Q: What does r²SCAN with HSE06 band edges give for a Hf2Ni/AlGaN2(000-1) stack (remark: this method failed its lab check)?
A: The electron barrier height is 0.93 eV and the hole barrier height is 3.26 eV.

Task: estimate the r²SCAN+rVV10 result for monolayer ZrSe3 on Pt(110) (remark: the sheet didn't stay whole).
Answer: ideal work of separation (unrelaxed) 2.210 J/m², sheet-to-surface distance 2.401 Å, work function Φ of the contact 5.608 eV and vacuum level change (sheet-covered minus bare surface) -0.617 eV

Task: estimate the r²SCAN+rVV10 with HSE06 band edges result for hexagonal BeO(10-10) on a hexagonal Li3As(10-10) substrate.
Answer: valence-band edge of BeO above that of Li3As -4.99 eV and conduction-band edge of BeO above that of Li3As 3.52 eV

Task: estimate the r²SCAN+rVV10 result for cubic Co(110) on top of cubic HfO2(110).
Answer: closest atomic contact across the interface 1.94 Å and interfacial dipole 1.52 eV

Task: estimate the r²SCAN with hybrid band edges result for the 4H-SiC–a-B0.7Al0.3O1.5 interface (remark: a learned potential made the glass).
Answer: valence band offset (VBO, hole barrier) 3.414 eV

Q: What does r²SCAN+rVV10 with HSE06 band edges give for F-43m BP(111)B on Cmcm InVO4(010)?
A: The valence-band edge of BP above that of InVO4 is 2.57 eV and the conduction-band edge of BP above that of InVO4 is -0.13 eV.

Task: estimate the r²SCAN+rVV10 result for hexagonal Ru(0001) on top of orthorhombic PtO2(110) (remark: this method failed a lab check: work of separation).
Answer: W_sep 3.27 J/m²

Q: What does r²SCAN+rVV10 with HSE06 band edges give for Pnma GeS(100) on R3m MoS2(0001)?
A: The valence-band edge of GeS above that of MoS2 is 0.52 eV and the conduction-band edge of GeS above that of MoS2 is 0.80 eV.

Task: estimate the r²SCAN+rVV10 result for hexagonal Hf(10-11) on top of orthorhombic LaOS(201).
Answer: closest atomic contact across the interface 2.09 Å and interfacial dipole 1.33 eV

Task: estimate the r²SCAN with HSE06 band edges result for a Ru2Si/Si(100) stack, with segregated Mg (remark: this method failed its lab check).
Answer: electron barrier height 0.61 eV and hole barrier height 0.51 eV

Task: estimate the r²SCAN+rVV10 with HSE06 band edges result for P63/mmc Cr2AlC(0001) on P63/m Si3N4(0001) (remark: this method failed a lab check: a barrier's change between two metals on one substrate).
Answer: electron barrier height 3.94 eV and hole barrier height 1.85 eV

Task: estimate the r²SCAN+rVV10 result for tetragonal FeNi(100) on top of orthorhombic RuSb2(110) (remark: this method failed a lab check: work of separation).
Answer: W_sep 2.76 J/m²

Q: What does r²SCAN+rVV10 give for Cr(110) on VC(001) (rock salt structure)?
A: The W_sep is 3.40 J/m², the min(W_sep, 2γ_metal) is 3.40 J/m², the Young–Dupré contact angle is 85 ° and the separation between the metal and substrate slabs is 1.52 Å.

Q: What does r²SCAN with hybrid band edges give for the 4H-SiC–a-Y0.6Ga0.4O0.91N0.39 interface (remark: a learned potential made the glass; this method failed a lab check: barrier for electrons)?
A: The conduction band offset (CBO, Y0.6Ga0.4O0.91N0.39 relative to 4H-SiC) is -0.179 eV.

Q: What does HSE06 + SOC give for the In0.5Ga0.5As0.5P0.5/AlP0.25As0.75 interface on a (001) GaAs substrate?
A: The conduction-band edge of AlP0.25As0.75 above that of In0.5Ga0.5As0.5P0.5 is 0.090 eV, the valence-band edge of In0.5Ga0.5As0.5P0.5 above that of AlP0.25As0.75 is 0.531 eV, the computed band gap of In0.5Ga0.5As0.5P0.5 is 1.320 eV and the computed band gap of AlP0.25As0.75 is 1.941 eV.

Task: estimate the r²SCAN+rVV10 result for orthorhombic MoP2(010) on top of tetragonal W5Si3(100).
Answer: W_sep 2.11 J/m², closest atomic contact across the interface 2.36 Å and contact potential difference (CPD) 0.55 eV

Q: What does r²SCAN+rVV10 give for Fm-3m PbSe(111) on P63mc ZnS(10-10) [4H polytype]?
A: The W_sep is 0.35 J/m², the closest atomic contact across the interface is 2.40 Å and the interfacial dipole is -1.01 eV.

Q: What does a dielectric-dependent hybrid + SOC give for the Bi0.5La0.5AlO3/K0.5Ag0.5Ta0.25Nb0.75O3 interface on a (001) LaAl0.75Lu0.25O3 substrate?
A: The valence-band edge of Bi0.5La0.5AlO3 above that of K0.5Ag0.5Ta0.25Nb0.75O3 is -0.308 eV, the computed band gap of Bi0.5La0.5AlO3 is 4.585 eV and the computed band gap of K0.5Ag0.5Ta0.25Nb0.75O3 is 2.659 eV.

Q: What does DFT (r2SCAN) give for BePt on top of a-HfSiO4 (remark: a learned potential made the glass)?
A: The work function of the separated electrode is 4.474 eV and the work of separation W_sep without relaxation is 1.548 J/m².

Task: estimate the DFT (r2SCAN) result for Ag3Nb on amorphous HfO2 (remark: a learned potential made the glass; this method failed a lab check: effective work function on HfO₂).
Answer: effective work function (EWF) 3.945 eV

Task: estimate the r²SCAN+rVV10 result for Fm-3m CaF2(111) on R-3c Al6Ge5(11-20).
Answer: W_sep 0.61 J/m², closest atomic contact across the interface 1.78 Å and interfacial dipole -1.51 eV

Q: What does r²SCAN+rVV10 give for Fm-3m Cu(100) on Pm-3m SrTiO3(100) (remark: this method failed a lab check: work of separation)?
A: The W_sep is 1.35 J/m².

Task: estimate the r²SCAN+rVV10 with HSE06 band edges result for Cmcm ZrSi2(001) on P-4m2 Si3Ge(112) [diamond structure (110)] (remark: this method failed a lab check: a barrier's change between two metals on one substrate).
Answer: electron barrier height 0.32 eV and hole barrier height 0.50 eV

Task: estimate the HSE06 + SOC result for GaAs/Zn0.3125Mg0.6875S on GaAs(110) (remark: this method failed a lab check: barrier for electrons).
Answer: conduction-band edge of Zn0.3125Mg0.6875S above that of GaAs 0.312 eV